First-principles data

a-InGaZnO4 (low density, 5.53 g/cc), O atom (neighbours Ga at 1.82 Å (which has 4 O), Ga at 1.86 Å (4 O), Zn at 2.02 Å (4 O); 2.41 Å from the defect) at an O vacancy (charge +2; the missing O was bonded to 3 Ga and 1 Zn; nearest metals Ga at 2.1 Å, Zn at 2.3 Å, Ga at 2.4 Å, Ga at 2.4 Å and Ga at 3.1 Å) by DFT (r2SCAN) (remark: not checked against measurements; a learned potential made the glass; without the cell's charged background, about 0.2 eV higher per unit of positive charge; with the core hole its sign may differ) => ΔE_B(O 1s, initial state) with respect to the pristine-film O average 0.63 eV, initial-state O 1s core-level binding energy shift relative to the same atom in the defect-free structure 0.81 eV